First-principles data

With transition-state theory on ωB97M-V//r²SCAN+rVV10, we obtain for the reaction GaCl3(g) + H* → GaCl2* + HCl(g) (exchange with a surface group; the two bonds swap partners) at a surface Si atom on H-terminated Si(110) (1.25 nm² supercell) (remark: not checked against measurements; a higher saddle may lie on the way; other bonds change too) a log10 of the rate constant of crossing the barrier in s⁻¹ (from the adsorbed state, 800 °C) of 5.0 and a log10 of the rate constant of crossing the barrier in s⁻¹ (from the adsorbed state, 1000 °C) of 6.3.

With r2SCAN, we obtain for Sc-substituted m-phase Hf<sub>0.5</sub>Zr<sub>0.5</sub>O<sub>2</sub> (P21/c) with a Sc cation fraction of 6.25% and a compensating O-vacancy fraction of 1.56% (epitaxially strained to the (001) plane of the polar phase at -1% biaxial strain, in its own lowest-energy orientation, single Hf<sub>15</sub>Zr<sub>15</sub>Sc<sub>2</sub>O<sub>63</sub> SQS) (remark: not checked against measurements) an energy relative to the polar Pca21 film of -44.1 meV per formula unit.

With ωB97X-D3(BJ), we obtain for the gas-phase abstraction Ta((CH3)3CN)(N(CH3)2)3 + H → Ta((CH3)3CN)(CH3NCH2)(N(CH3)2)2 + H2 an activation entropy at 298 K and 1 bar (from separated reactants, doublet path) of -81.3 J/(mol K) and a zero-point contribution to the activation enthalpy (from separated reactants, doublet path) of -6.1 kJ/mol.

Calculations on Zn-doped polar orthorhombic ZrO<sub>2</sub> (Pca2₁) with Zn on 3.12% of cation sites and charge-compensating vacancies on 1.56% of O sites ((001)-oriented film, ε = -2% (biaxial), one Zr<sub>31</sub>ZnO<sub>63</sub> special quasirandom structure, monodomain, x1 along the long cell axis, x3 along P referenced to fluorite) with PBEsol (remark: not checked against measurements; functionals disagree widely) yield a piezoelectric constant d33,f of a clamped film (along its normal) of -2.20 pm/V.

Calculations on an O atom (neighbours Ga at 1.81 Å (which has 4 O), Zn at 1.95 Å (4 O), In at 2.06 Å (4 O); 2.67 Å from the defect) at an O vacancy (charge +1; the missing O was bonded to 2 In and 1 Zn; nearest metals In at 1.9 Å, In at 1.9 Å, Zn at 2.9 Å, Zn at 3.4 Å and Ga at 3.6 Å) in InGaZnO<sub>4</sub> with an amorphous structure with HSE06 on r²SCAN geometries (remark: not checked against measurements; a learned potential made the glass; this form is never the stable one in HSE06) yield an isotropic ¹⁷O hyperfine coupling of -41.2 MHz, a principal ¹⁷O hyperfine value (smallest in size) of -28.5 MHz, a principal ¹⁷O hyperfine value (middle in size) of -28.6 MHz and a principal ¹⁷O hyperfine value (largest in size) of -66.4 MHz.

Calculations on the reaction O-H* + Hf(NEtMe)4 → O-Hf(NEtMe)3* + HNEtMe (first ligand exchange) on hydroxylated monoclinic ZrO2(-111), with 2.3 terminal OH, 2.3 bridging OH and 2.3 H2O per nm² (1.33 nm² supercell) with r²SCAN+rVV10 (remark: the saddle covers only a later part of the step) yield a Bader charge of the reacting H atom at the transition state of 0.49 e, a Bader charge of the reacting Hf atom at the transition state of 2.51 e and a Bader charge of the reacting N atom at the transition state of -1.19 e.

With r²SCAN+rVV10, we obtain for the reaction Si-CH3 + HBr → Si-Br + CH4 of one molecule with one Si-CH3 bond in Si<sub>36</sub>N<sub>22</sub>C<sub>28</sub>H<sub>54</sub> model of a-SiCN:H at 39 at% H (product geometry after breaking one typical 1.86 Å bond that joined the target Si (neighbors: 2 N, 2 C) to the leaving C (neighbors: 3 H, 1 Si, angles to this bond 110°, 111° and 112°)) (remark: the glass is a bond-switching model) a Bader charge of the attacked Si of 2.92 e and a Bader charge of the molecule's Br of -0.73 e.

With B2GP-PLYP-D3(BJ)//ωB97X-D3(BJ), we obtain for the gas-phase dissociative ionization e⁻ + C4F10 → n-C3F7⁺ + CF3 + 2 e⁻ (parent molecule: decafluorobutane) (remark: this method's mean absolute error is over its lab check's limit) a thermochemical threshold energy at 0 K of 12.91 eV.

Calculations on e + SiI → Si+ + I- + e (ion-pair production, gas phase) with ωB97M-V//ωB97X-D3(BJ) (remark: not checked against measurements) yield a thermochemical threshold energy at 0 K of 7.96 eV.

Calculations on an O atom (neighbours Ga at 1.82 Å (which has 3 O), Zn at 1.94 Å (4 O), Zn at 1.96 Å (4 O); 3.13 Å from the defect) at an O vacancy holding one H (charge 0; as H on metal; the missing O was bonded to 3 In and 1 Ga; nearest metals In at 2.2 Å, Ga at 2.5 Å, In at 2.7 Å, In at 2.9 Å and Zn at 3.4 Å) in a-In–Ga–Zn–O with cation ratio In:Ga:Zn = 5:1:6 with HSE06 on r²SCAN geometries (remark: a learned potential made the glass; it may ionize in a larger cell; this form is never the stable one in HSE06) yield a net s spin on the atom (in its PAW sphere) of 0.008 electrons and a net p spin on the atom (in its PAW sphere) of 0.064 electrons.

Calculations on the reaction Al(CH3CH(CH2)CH3)2(iPr-amd)* → Al(CH3CH(CH2)CH3)(iPr-amd)* + CH3CH(CH2)CH3* on Al-terminated θ-CuAl2(001) (iPr-amd: N,N'-diisopropylacetamidinate) with harmonic transition-state theory on r²SCAN+rVV10//rev-vdW-DF2 (remark: the same calculation in rev-vdW-DF2 missed its lab check on barriers) yield a log10 of the forward rate constant in s⁻¹ (200 °C) of 1.4, a log10 of the forward rate constant in s⁻¹ (300 °C) of 3.1, a log10 of the forward rate constant in s⁻¹ (400 °C) of 4.3, a log10 of the backward rate constant in s⁻¹ (300 °C, per site at unit coverages) of 0.7 and a log10 of the reaction probability per collision from the gas (300 °C) of -6.6.

With PBEsol on r²SCAN+rVV10 geometries, we obtain for N_O at the 180° domain wall on (100) in polar orthorhombic HfO<sub>2</sub> (space group Pca2_1) (with the tetragonal pattern reversed and the polar layers in register, charge -1, defect at (0.25, 0.75, 0.25) of the non-polar parent's cell, 3-fold O site, one defect per 51 Å² of wall, wall moving with oxygen crossing the cation plane) (remark: not checked against measurements) a barrier for the same area of wall without the defect of 0.103 eV.

Calculations on adsorbed CH<sub>3</sub>C on W(110) with rev-vdW-DF2 yield a net Bader charge on the adsorbate of -0.93 e, a work function change on adsorption (one adsorbate per 1.14 nm²) of -0.23 eV and a highest harmonic wavenumber of the adsorbate of 2972 cm-1.

With r²SCAN-D4//ωB97X-D3(BJ), we obtain for the gas-phase dissociative ionization e⁻ + tBuCHO → (CH3)3CCO⁺ + H + 2 e⁻ (parent molecule: 2,2-dimethylpropanal) a thermochemical threshold energy at 0 K of 10.13 eV.

Calculations on the aqueous cleavage of the Si-Si bond of SiH3-SiH3 (a cluster model of silicon) by water (helped by ethylenediamine) (3 additional explicit H₂O, etchant at 1 mol L⁻¹, associative reaction path) with ωB97M-V/SMD//B3LYP-D4 (remark: this method missed its lab check; in ωB97M-V/SMD it lies below a neighboring minimum, so is no barrier from that side) yield a Gibbs energy of the third transition state relative to the separated reactants (H transfer, 25 °C) of 49.6 kJ/mol.

Calculations on intermediate 2 of the aqueous In(OH)<sub>2</sub>(H<sub>2</sub>O)-AsH<sub>2</sub> + HBr reaction (In-As bond breaking, cluster model of InAs) (3 further explicit waters, etchant at 1 mol/L, its parts already together, a path on which the metal first binds the new group; at this point: with the bond whole and a new group other than water on the metal) with B3LYP-D4/C-PCM yield a In-As distance (bond to the leaving group) of 2.667 Å, a In-Br distance (new bond) of 2.668 Å and an angle between the new bond and the bond to the leaving group of 99 degrees.

Calculations on an H atom (of a hydroxyl; nearest O at 0.974 and 2.76 Å; its O has Ga at 1.94 Å (which has 4 O), Zn at 2.25 Å (4 O), In at 2.27 Å (5 O)) at interstitial H (charge -1; as a hydroxyl; nearest metals Ga at 2.5 Å, In at 2.8 Å, Zn at 2.8 Å, Zn at 3.2 Å and Ga at 3.3 Å) in a-In–Ga–Zn–O with cation ratio In:Ga:Zn = 3:1:2 with LAK on r²SCAN geometries (remark: such values missed their lab check, which had only other elements; a learned potential made the glass; it may ionize in a larger cell; metals trap two of the electrons, and in HSE06 such forms are almost never as stable as charge +1) yield a quadrupole coupling C_Q of ²H of 0.279 MHz and a field-gradient asymmetry η of 0.04.

Calculations on a kink site along a close-packed A-type step edge (square microfacet) on the (111) face of Cu (Fm-3m) (calculated on vicinal (9 7 13) with 8.5 Å wide terraces and a kink–kink distance of 6.3 Å, no reconstruction) with RPBE on rescaled PBEsol geometries (remark: the same calculation in r2SCAN+rVV10 missed its lab check) yield a kink formation energy of 111 meV, a mean distance between thermal kinks (estimated at 25 °C for independent kinks) of 9.8 nm, a mean distance between thermal kinks (estimated at 200 °C for independent kinks) of 2.2 nm and a mean distance between thermal kinks (estimated at 400 °C for independent kinks) of 1.1 nm.

With scalar-relativistic LDA, we obtain for a free pair of neutral ruthenium and rhenium atoms (lowest potential curve found, separated-atom asymptote set to zero) (remark: not checked against measurements) an interaction energy (0.35 Å apart) of 10914.4 eV, an interaction energy (0.4 Å apart) of 7468.9 eV, an interaction energy (0.45 Å apart) of 5184.8 eV, an interaction energy (0.5 Å apart) of 3652.9 eV, an interaction energy (0.6 Å apart) of 1954.2 eV and an interaction energy (0.7 Å apart) of 1114.2 eV.

Calculations on the reaction Ru(EtCp)(dmpd)* → Ru(EtCp)* + dmpd* on Ru(0001) precovered with 0.6 dmpd per nm² (1.59 nm² cell, dmpd: 2,4-dimethylpentadienyl) with RPBE//rev-vdW-DF2 (remark: the path may rise further; only an estimate, as no saddle converged; further bonds break past the saddle; the reactant is unbound in this method, so this means little) yield an activation barrier from the adsorbed reactant of 1.37 eV.

Calculations on solid Y(C11H20NO2)3 (C11H20NO2 has SMILES COCCN=C(C)C=C([O-])C(C)(C)C) (molecular crystal, space group P-1, Z = 2 in the primitive cell, hypothetical structure based on the Er analogue) with PBE0-D4//rev-vdW-DF2 (remark: the same calculation in rev-vdW-DF2 missed its lab check on differences between like compounds) yield a static sublimation energy (no vibrations) of 146.3 kJ/mol, a sublimation enthalpy at 298 K (estimated as the static energy minus 2RT) of 141.3 kJ/mol and a D4 dispersion part of the static sublimation energy of 186.1 kJ/mol.

Calculations on the recoil ejection of Br from the surface of initially bare monoclinic HfO2(-111), then modified (O replaced by 2 Br: 0.8 per nm²) (5.881 eV Br recoil perpendicular to and away from the surface, site 0.20 Å below the outermost atom, 2 Br–Hf surface bonds, cell area 1.31 nm², 0 K, one run) with r²SCAN molecular dynamics (remark: the fragment may still share charge with the slab where its flight was stopped) yield a force pulling the Br back (at 14.98 fs) of 1.80 eV/Å, a force pulling the Br back (at 30.81 fs) of 1.82 eV/Å, a force pulling the Br back (at 45.37 fs) of 1.54 eV/Å, a force pulling the Br back (at 63.37 fs) of 1.22 eV/Å, a force pulling the Br back (at 84.37 fs) of 0.90 eV/Å and a force pulling the Br back (at 105.37 fs) of 0.68 eV/Å.

Calculations on an O atom (bonded to 2 In and 1 Ga; 2.65 Å from the defect) at an O vacancy (charge +2; the missing O was bonded to 1 In and 2 Ga; nearest metals In at 2.2 Å, Ga at 2.7 Å, Ga at 2.8 Å, In at 3.3 Å and Ga at 3.5 Å) in amorphous In-Ga-Zn oxide (In:Ga:Zn = 1:4:1) with HSE06 on r²SCAN geometries (remark: such values missed their lab check; a learned potential made the glass) yield a quadrupole coupling C_Q of ¹⁷O of 5.79 MHz.

Calculations on C<sub>2</sub>SiTi<sub>3</sub> MAX phase ((10-10) surface orientation, [-12-10] transport direction, no grain boundaries, purely diffuse surface scattering) with r²SCAN + a Boltzmann size-effect model (remark: not checked against measurements; its bulk resistivity comes from a calculation that missed its lab check) yield a square-wire resistivity at 295 K (5 nm wide) of 44.3 μΩ cm, a square-wire resistivity at 295 K (10 nm wide) of 30.5 μΩ cm and a square-wire resistivity at 295 K (20 nm wide) of 23.6 μΩ cm.

Calculations on substitutional Co on the Al site at the Σ3 (111)[1-10] symmetric tilt grain boundary of CsCl-type RhAl (one solute per 0.61 nm² of boundary area) with PBEsol (remark: not checked against measurements) yield a segregation energy from a substitutional site in bulk RhAl (negative if bound) (most stable site) of -0.17 eV.

Calculations on the hydrolytic splitting of the silicon–oxygen bond of Si(OH)<sub>3</sub>-OH with water as solvent (associative pathway in pure water, 3 extra explicit H2O) with ωB97M-V/SMD//B3LYP-D4 (remark: this method missed its lab check) yield an electronic energy of the reactant complex relative to the separated reactants of -37.4 kJ/mol, an electronic energy of the first transition state relative to the separated reactants (Si-O forms) of -0.1 kJ/mol, an electronic energy of the first intermediate relative to the separated reactants (adduct) of -3.8 kJ/mol, an electronic energy of the second transition state relative to the separated reactants (2 H transfers) of 33.1 kJ/mol, an electronic energy of the second intermediate relative to the separated reactants (adduct) of 27.8 kJ/mol and an electronic energy of the third transition state relative to the separated reactants (2 H transfers) of 32.8 kJ/mol.

With r²SCAN+rVV10, we obtain for the reaction B(C2H5)3(g) + H* → B(C2H5)2* + C2H6(g) (exchange with a surface group; the molecule's C atom bonds to the surface group's H atom, and the rest of the molecule stays on the surface) at a surface N adatom on N-adatom 2×2 surface of GaN(0001), covered with H (1.05 nm² supercell) (remark: not checked against measurements) an adsorption energy before reaction (negative if bound) of -1.39 eV, a reaction energy (from the separated reactants to the separated products) of -1.38 eV, a reaction energy (from the separated reactants to the adsorbed products, before desorption) of -1.74 eV and a desorption energy of the gaseous product of 0.36 eV.

With r2SCAN, we obtain for a Zn atom (bonded to 4 O; 2.32 Å from the defect) at interstitial H (charge -1; as a hydroxyl; nearest metals Zn at 2.3 Å, Zn at 2.5 Å, Zn at 2.6 Å, In at 2.9 Å and Zn at 2.9 Å) in a-In–Ga–Zn–O with cation ratio In:Ga:Zn = 1:1:2 (remark: not checked against measurements; a learned potential made the glass; it may ionize in a larger cell; metals trap two of the electrons, and in HSE06 such forms are almost never as stable as charge +1; includes a lasting rearrangement of the glass; without the cell's charged background, about 0.2 eV higher per unit of positive charge; with the core hole its sign may differ) an initial-state Zn 1s binding-energy shift (relative to its element's mean in the defect-free film) of 0.07 eV and an initial-state Zn 1s binding-energy shift (relative to the same atom without the defect) of 0.27 eV.

Calculations on the initial uptake of bis(ethylcyclopentadienyl)ruthenium after the inhibitor 1,3-dimethylimidazol-2-ylidene (100 Pa; a layer with a one-molecule gap in each cell wherever it stays) on clean TiN(100) vs. amorphous Si<sub>3</sub>N<sub>4</sub> (4.3 NH<sub>2</sub>/nm², 4.3 NH/nm²) (precursor pressure of 10 Pa) with transition-state theory on r²SCAN+rVV10 (no better than guessing on published processes) (remark: this method missed its lab check on sticking probabilities; first steps on ideal surfaces, not a film's selectivity; one patch of a glass that a learned potential made; the slab has a lower form; this approach missed its lab check on selectivity; uptake on Si3N4 is rough; uptake on TiN(100) is rough) yield a log10 of the uptake rate on TiN(100) over that on Si3N4 (250 °C) of 7.2 and a log10 of the uptake rate on TiN(100) over that on Si3N4 (350 °C) of 6.2.

With LAK on r²SCAN geometries, we obtain for a Ga atom (bonded to 5 O; 3.81 Å from the defect) at an O vacancy holding two H (charge 0; as two H on metals; the missing O was bonded to 4 In; nearest metals In at 2.1 Å, In at 2.2 Å, In at 2.6 Å, In at 2.6 Å and In at 3.3 Å) in a-In–Ga–Zn–O with cation ratio In:Ga:Zn = 4:2:3 (remark: such values missed their lab check; a learned potential made the glass) a quadrupole coupling C_Q of ⁷¹Ga of -20.4 MHz.

Calculations on interstitial N at the coincidence interface of Si-terminated CoSi2(111) with N-terminated wurtzite AlN(000-1) (one solute atom per 1.10 nm², matched at 9:13 surface cells, rotated by 13.9°, AlN strained by 0.7% and 0.7%) with RPBE (remark: the same calculation in r2SCAN missed its lab check; an idealized interface, with no sites tried inside the AlN; the conductor would break within itself first) yield a Rice-Wang change in the work of separation per solute atom (negative if embrittling) (solute on the CoSi2 fracture surface) of 0.83 eV.

With PBE0-D3(BJ)/SMD//B3LYP-D4, we obtain for Si–Cl bond rupture by F⁻(aq) in the post-halogen-etch silicon model cluster Si(SiH<sub>3</sub>)<sub>3</sub>–Cl (1 further explicit water, etchant at 1 mol/L, associative path) (remark: this method missed its lab check; the change with temperature is unreliable; rough, as its top isn't a saddle; with so few waters the separated reactants lie too high, so the etchant seems too reactive) a log10 of the Eyring rate per bond in s⁻¹ (80 °C, 1 mol/L of etchant) of 7.1.